First-principles data

PET-MAD-S 1.6 (machine-learned potential) run on Nb7Mo (I4/mmm) finished: arithmetic mean of the Voigt and Reuss shear moduli = 20.15 GPa, Hill-averaged Young's modulus = 57.10 GPa, stiffness matrix element C11 = 140.9 GPa, stiffness matrix element C12 = 113.5 GPa, stiffness matrix element C13 = 91.72 GPa, stiffness matrix element C33 = 158.9 GPa
PET-MAD-S 1.6+D3(BJ) (machine-learned potential) run on Be4Mg3Se2Te5 (R3m) finished: arithmetic mean of the Voigt and Reuss shear moduli = 24.02 GPa, Hill-averaged Young's modulus = 61.90 GPa, stiffness matrix element C11 = 84.53 GPa, stiffness matrix element C12 = 29.19 GPa, stiffness matrix element C13 = 25.48 GPa, stiffness matrix element C33 = 112.0 GPa
MACE-MPA-0 (machine-learned potential) run on ZrMnZn4 (F-43m) finished: arithmetic mean of the Voigt and Reuss shear moduli = 39.68 GPa, Hill-averaged Young's modulus = 102.4 GPa, stiffness matrix element C11 = 128.7 GPa, stiffness matrix element C12 = 57.63 GPa, stiffness matrix element C44 = 42.72 GPa, Poisson's ratio νH in the Hill approximation = 0.290
PET-OMAD-S (machine-learned potential) run on TiWAu (P-3m1) finished: arithmetic mean of the Voigt and Reuss shear moduli = 47.03 GPa, Hill-averaged Young's modulus = 130.4 GPa, stiffness matrix element C11 = 325.5 GPa, stiffness matrix element C12 = 177.7 GPa, stiffness matrix element C13 = 112.2 GPa, stiffness matrix element C33 = 283.4 GPa
PET-MAD-S 1.6 (machine-learned potential) run on CaZnGa4O8 (F-43m) finished: arithmetic mean of the Voigt and Reuss shear moduli = 53.35 GPa, Hill-averaged Young's modulus = 145.1 GPa, Γ-point frequency of the computational cell's topmost phonon branch = 752.5 1/cm, mixing enthalpy with respect to Fd-3m ZnGa2O4 and Fd-3m CaGa2O4 = 16.82 meV atom⁻¹, Poisson's ratio νH in the Hill approximation = 0.360, aggregate compressional wave velocity VP = 6.651 km/s
SevenNet-l3i5 (machine-learned potential) run on YCo2SiAs (I4mm) finished: arithmetic mean of the Voigt and Reuss shear moduli = 55.85 GPa, Hill-averaged Young's modulus = 147.1 GPa, stiffness matrix element C11 = 214.9 GPa, stiffness matrix element C12 = 82.24 GPa, stiffness matrix element C13 = 105.0 GPa, stiffness matrix element C33 = 191.7 GPa
PET-OMat-S (machine-learned potential) run on KMnF2Cl2 (P4/mmm) finished: arithmetic mean of the Voigt and Reuss shear moduli = 19.80 GPa, Hill-averaged Young's modulus = 50.99 GPa, stiffness matrix element C11 = 91.63 GPa, stiffness matrix element C12 = 17.36 GPa, stiffness matrix element C13 = 20.54 GPa, stiffness matrix element C33 = 64.18 GPa
PET-OMat-S (machine-learned potential) run on La2RuAg (P2_1/m) finished: arithmetic mean of the Voigt and Reuss shear moduli = 13.57 GPa, Hill-averaged Young's modulus = 36.95 GPa, Γ-point frequency of the computational cell's topmost phonon branch = 139.7 1/cm, Poisson's ratio νH in the Hill approximation = 0.362, aggregate compressional wave velocity VP = 2.883 km/s, transverse elastic wave velocity in the polycrystal = 1.341 km/s
PET-OMat-S (machine-learned potential) run on VNi5 (Cmmm) finished: arithmetic mean of the Voigt and Reuss shear moduli = 94.77 GPa, Hill-averaged Young's modulus = 245.7 GPa, Poisson's ratio νH in the Hill approximation = 0.296, aggregate compressional wave velocity VP = 6.152 km/s, transverse elastic wave velocity in the polycrystal = 3.310 km/s, elastic Debye temperature θD = 494.4 K
PBEsol run on Cs2Rb2OI2 (I4/mmm) finished: arithmetic mean of the Voigt and Reuss shear moduli = 4.68 GPa, Hill-averaged Young's modulus = 12.37 GPa, stiffness matrix element C11 = 25.59 GPa, stiffness matrix element C12 = 6.91 GPa, stiffness matrix element C13 = 4.81 GPa, stiffness matrix element C33 = 20.83 GPa
PET-OMat-S+D3(BJ) (machine-learned potential) run on AgMn2GaSe4 (I-42m) (remark: not the ground state) finished: arithmetic mean of the Voigt and Reuss shear moduli = 13.90 GPa, Hill-averaged Young's modulus = 38.53 GPa, stiffness matrix element C11 = 70.13 GPa, stiffness matrix element C12 = 53.16 GPa, stiffness matrix element C13 = 50.65 GPa, stiffness matrix element C33 = 60.61 GPa
SG4 run on Ca6Si2O (Fm-3m) finished: arithmetic mean of the Voigt and Reuss shear moduli = 40.99 GPa, Hill-averaged Young's modulus = 95.22 GPa, stiffness matrix element C11 = 95.54 GPa, stiffness matrix element C12 = 22.54 GPa, stiffness matrix element C44 = 44.29 GPa, Poisson's ratio νH in the Hill approximation = 0.162
PET-MAD-S 1.6 (machine-learned potential) run on CdZn4S4Se (R3m) finished: arithmetic mean of the Voigt and Reuss shear moduli = 27.41 GPa, Hill-averaged Young's modulus = 72.45 GPa, stiffness matrix element C11 = 104.6 GPa, stiffness matrix element C12 = 50.24 GPa, stiffness matrix element C13 = 41.94 GPa, stiffness matrix element C33 = 133.8 GPa
PET-MAD-S 1.6 (machine-learned potential) run on BaCd2C3N6 (C2/m) finished: arithmetic mean of the Voigt and Reuss shear moduli = 16.98 GPa, Hill-averaged Young's modulus = 47.38 GPa, Γ-point frequency of the computational cell's topmost phonon branch = 2009 1/cm, mixing enthalpy with respect to R-3m CdCN2 and R-3m BaCN2 = 29.38 meV atom⁻¹, Poisson's ratio νH in the Hill approximation = 0.395, aggregate compressional wave velocity VP = 4.717 km/s
MACE-MPA-0 (machine-learned potential) run on Ga5PAs4 (I-4) finished: arithmetic mean of the Voigt and Reuss shear moduli = 37.48 GPa, Hill-averaged Young's modulus = 95.41 GPa, stiffness matrix element C11 = 111.3 GPa, stiffness matrix element C12 = 44.68 GPa, stiffness matrix element C13 = 53.25 GPa, stiffness matrix element C33 = 105.0 GPa
MACE-MPA-0 (machine-learned potential) run on CaCuGa6 (P4/mmm) finished: arithmetic mean of the Voigt and Reuss shear moduli = 23.35 GPa, Hill-averaged Young's modulus = 61.35 GPa, stiffness matrix element C11 = 81.41 GPa, stiffness matrix element C12 = 32.72 GPa, stiffness matrix element C13 = 42.78 GPa, stiffness matrix element C33 = 100.0 GPa